DFT results

hybrid DFT (HSE06) predicts that Ru2ZrSi [Fm-3m] has a computed energy gap of 0.9 eV. r2SCAN+rVV10 predicts that BiAgSeI₂ [Cmcm] has a computed energy gap of 0.2 eV. DD-r2SCANH with spin-orbit coupling gives AgNaCl₄ [P2₁/c] a computed energy gap of 3.1 eV. DFT (r2SCAN) predicts that Ni₂Gd [Fd3̄m] has a computed energy gap of 0.0 eV.